At the DFT-r2SCAN level, a neutral missing Br atom in Ho₆As₅Br (C2/m, #12) (Br-rich) shows an E_f of 3.5 eV. According to DFT-r2SCAN, Hf6NiBi2 (P-62m) has a crystallographic density Dx of 13.39 g/cm^3, an E_hull (compound itself excluded from the hull) of -56 meV/atom, a cohesive energy Ec of 5.57 eV/atom and a N(EF) of 0.56 per eV per atom. At the DFT-r2SCAN level, the (0001) surface of TiGeO3 (R-3) (against: CdTe) shows a semilocal ionization energy of 5.47 eV and a semilocal EA of 4.13 eV. At the r2SCAN, against HSE06's band edges level, an O substitutional on F in orthorhombic YF₃ shows a classical capture barrier of 2.46 eV and a photon energy at the acceptor emission maximum of 4.24 eV. According to RPBE, the rock-salt HfN (100) surface (remark: on (100), with the saddle 0.03 eV below the gas) has a dissociative adsorption barrier of gas-phase H₂O (RPBE) of 0.00 eV. According to DFT-r2SCAN, FeCoB (Fmmm, #69) has a surface energy of the most stable facet and termination of 2.55 J/m2 and a work function ϕ of the energetically favoured termination of the easiest-to-form crystal face of 4.78 eV. According to DFT-r2SCAN, the BaMg₂Au₃ (303̄1) surface (P6/mmm, #191) has a specific surface energy of 0.7 J/m2. According to rev-vdW-DF2, Bi₃InS₆ (P2₁/m, #11) has a V/N of 25 A^3/atom. At the r2SCAN+rVV10 level, the (0001) surface of NiZr2Te4 (P-3m1) shows an E_vac − EF of 5.2 eV. At the r2SCAN+rVV10 level, a neutral missing Fe atom in Y₃Fe₂Ru₄ (P1̄, #2) shows a vacancy-induced change in total magnetic moment of -6.18 Bohr magnetons. According to r2SCANh, Ca₈ScIn₁₅O₃₂ (R3̄m, #166) has a calculated band gap Eg of 3.5 eV. According to DFT-r2SCAN, Cr2VO6 (P42/mnm) has a shear modulus μ of 118 GPa and an elastic modulus of 306 GPa. According to DFT-r2SCAN, a Ni interstitial in Hf₃ZrN₄ (P6₃/mmc, #194) (remark: with one N atom pushed out of its site, with the framework broken) has a single-atom nickel binding energy in the host of -5.71 eV. At the DFT-r2SCAN level, the (10-11) surface of Zr5Al2C3 (R-3m) shows a specific surface energy of 2.0 J/m2. According to DFT-r2SCAN, HfTi₂N₄ (Cmcm, #63) has a minimum site-exchange energy of two unlike atoms of 0.86 eV. According to DFT-r2SCAN, a neutral Cu vacancy in Cu2CdGeSe3S (Cm) has a vacancy-induced change in total magnetic moment of 0.00 Bohr magnetons. According to DFT-r2SCAN, the (010) surface of Mn2Al2Ge (C2/m) has an E_vac − EF of 4.5 eV. According to DFT-r2SCAN, the Th₂Tl (101) surface (I4/mcm, #140) has an E_vac − EF of 3.2 eV. According to r2SCAN+rVV10, SrCa₄O₅ (C2/m, #12) has a crystallographic density Dx of 3.81 g/cm^3, an E_hull (compound itself excluded from the hull) of 21 meV/atom and a cohesive energy Ec of 5.71 eV/atom. At the DFT-r2SCAN level, Ta₃Os₂ (I4/mmm, #139) shows a bulk modulus B0 of 276 GPa. At the DFT-HSE06 level, Ag₁₆Cd₇ZrSi₈O₃₂ (P1, #1) shows a calculated band gap Eg of 0.0 eV. At the DFT-r2SCAN level, a neutral missing Se atom in SiSe (Cmc2₁, #36) (Se-rich) shows an E_f of 2.1 eV. At the DFT-r2SCAN level, the BiCu₈Mg₄Ge₄Te₁₅ (301̄) surface (Cm, #8) shows a specific surface energy of 0.4 J/m2. Experimentally, VO (Fm-3m) has a density of 5.758 g/cm³. At the r2SCAN+U+rVV10 level, VO (Pmmn, #59) shows a crystallographic density Dx of 5.61 g/cm^3 and an E_hull (compound itself excluded from the hull) of -12 meV/atom. According to DFT-r2SCAN, Mg₂Ag₆In (P4₂/mnm, #136) has an average formation energy E_f for a vacancy set of 0.66 eV. Measurements on PbTiO3 (tetragonal, P4mm) find a density of 7.94 g/cm³ (calculated from crystal structure). At the DFT-r2SCAN level, cubic perovskite PbTiO₃ shows a crystallographic density Dx of 8.26 g/cm^3, an E_hull (compound itself excluded from the hull) of 30 meV/atom and a cohesive energy Ec of 5.72 eV/atom. At the r2SCAN+rVV10 level, Mg₃Pd₄Si (I4/mmm, #139) shows a heat of formation of -0.7 eV/atom. At the TASK level, Cs₂SeS (P2₁/c, #14) shows a calculated offset of the lowest direct gap above the band gap from the TASK meta-GGA of 0.05 eV. According to DFT-r2SCAN, CrTi15N16 (Im-3m) has a heat of formation of -1.9 eV/atom. At the DFT-r2SCAN level, Nb₃₆PtSi₂₃ (Pmm2, #25) shows a shear modulus μ of 120 GPa and an elastic modulus of 300 GPa. At the DFT-r2SCAN level, the TaMo₄Si₃ (100) surface (I4/mcm, #140) shows a specific surface energy of 2.5 J/m2. At the DFT-r2SCAN level, Cs₂CoO₃ (Cmce, #64) shows a total magnetic moment per atom of 0.0 Bohr magnetons per atom.